Compound; Space group; System; Functional; Result
rock-salt YAs; Fm-3m; -; HSE06 + SOC; "undoped Seebeck coefficient at 300 K -12 μV K⁻¹; undoped Seebeck coefficient at 600 K -21 μV K⁻¹; undoped Seebeck coefficient at 900 K -26 μV K⁻¹"
KPO3NH3; P21/c; at 300 K; DFT-r2SCAN; "50% thermal conductivity accumulation frequency at 100 nm grain size 60 cm⁻¹; 90% thermal conductivity accumulation frequency at 100 nm grain size 139 cm⁻¹"
CaTi2O5; Pmmn; at 300 K; DFT-r2SCAN; "lattice contribution to the thermal conductivity along a within one grain of size 100 nm 7.2 W/(m K); lattice contribution to the thermal conductivity along b within one grain of size 100 nm 4.2 W/(m K); c-axis lattice thermal conductivity of a single 100 nm grain 3.4 W/(m K)"
NiSiO3; C2/c; -; r2SCAN+U; "formation energy relative to the convex hull 22 meV atom⁻¹; density 4.17 g/cc"